Formula  Space group  Case  Method  Remark  Result
As3B5PSb  R3m  under biaxial strain of -1% in the (0001) plane  r2SCAN+D3(BJ)  -  electron effective mass m* 0.30 m0
CsCl-type CsBr  Pm-3m  -2.4% biaxial strain in the (110) plane  vdW-DF2  doubtful  directionally averaged hole effective mass (harmonic mean) 1.335 m0
ILi6O5P  F-43m  -  HSE06 hybrid DFT  -  volume per atom 11 Å³/atom
platinum ditelluride  P63/mmc  -  SCAN  -  density of states N(E) averaged over approximately E_F ± 0.2 eV 0.423 states/eV per atom
CaGa2Se2Te2  Cccm  -  B3LYP  -  calculated band gap 2.1 eV
BaPbRhSr  R3m  -  LAK  doubtful  Fermi velocity averaged over the Fermi surface 3.196 10⁵ m/s
AlCu3Pt4  I4/mmm  under biaxial strain of -1% in the (001) plane  r2SCAN meta-GGA  -  cell length a 3.943 Å; unit cell dimension c 13.97 Å; crystal density 15.26 g cm⁻³; average nearest-neighbor distance 2.623 Å; minimum distance from Cu to its nearest neighbors 2.617 Å; longest center-to-vertex distance in the Cu coordination polyhedron 2.788 Å
PSb5Sc6  C2/m  in the Sc6PAs5 lattice  HSE06 hybrid DFT  -  density of states N(E) averaged over approximately E_F ± 0.4 eV 0.141 states/eV per atom
GeSiTi  Fdd2  +3% axial strain along [100] at fixed cross-section  DFT (PBEsol)  doubtful  strain-induced change in total energy 9.911 meV per atom
HfNbO6Pb2  P4/mmm  -  DFT (PBEsol)  -  enthalpy of formation -2.3 eV/atom
Hf2PtSbTi4  Pm  -  PET-OMat-S (machine-learned potential)  without LO-TO splitting  highest phonon wavenumber at q = 0 (without LO–TO splitting) 300 1/cm
Hg3MgS2Se2  R3m  -  HSE06 hybrid DFT  -  calculated band gap 0.5 eV
hexagonal InNi3  -  -2.4% axial strain along [0001] at fixed cross-section  HSE06 hybrid DFT  doubtful: the cell isn't fully relaxed  density of states N(E) averaged over approximately E_F ± 0.2 eV 0.367 states/eV per atom; spin polarisation of the electronic states near the Fermi level -24.48 %; maximum atom-resolved spin moment 0.615 μB; strain-induced change in total energy 4.527 meV per atom; uniaxial tensile stress (negative in compression) -9.773 GPa
chromium dichloride  P21  -  rVV10  -  net magnetic moment μ 0.0 μB/atom
AuNiP  P4/nmm  in the RhNiP lattice  WC  -  density of states N(E) averaged over approximately E_F ± 0.2 eV 0.548 states/eV per atom
germanium(IV) selenide  P41212  -  vdW-DF3-opt1  -  volume per atom 26 Å³/atom
C4H6N2S2Sn  Pmmn  at 4 GPa  revM11  -  calculated band gap 10.2 eV
GaO3Sb  R3m  in the SbAlO3 lattice  HSE06 hybrid DFT  -  average nearest-neighbor distance 1.890 Å; mean distance between the gallium site and the 6 closest atoms 1.948 Å
GeLiLuNi  F-43m  -  PET-OMat-S (machine-learned potential)  -  enthalpy of formation -0.6 eV/atom
C16H8Br8GaS4Se8  C2/c  -  HISS  -  calculated band gap 0.0 eV
BrCl  P21/c  -  B3LYP  -  calculated band gap 2.8 eV
Nb3Si2Sn2Zr  P-6m2  -  r2SCAN meta-GGA  -  crystal density 6.939 g cm⁻³; average nearest-neighbor distance 2.620 Å; cell length a 3.676 Å; unit cell dimension c 27.14 Å; mean distance between the zirconium site and the 3 closest atoms 2.619 Å
AsFO  Cc  under biaxial strain of +3% in the (100) plane  HSE06+D3  -  cell length a 4.609 Å; lattice parameter b 10.15 Å; unit cell dimension c 4.728 Å; crystal density 3.304 g cm⁻³; average nearest-neighbor distance 1.773 Å; minimum distance from F to its nearest neighbors 1.778 Å
tin ditelluride  P63mc  uniaxial strain ∥ [0001]: -3%  DFT-LDA  doubtful  density of states N(E) averaged over approximately E_F ± 0.2 eV 0.502 states/eV per atom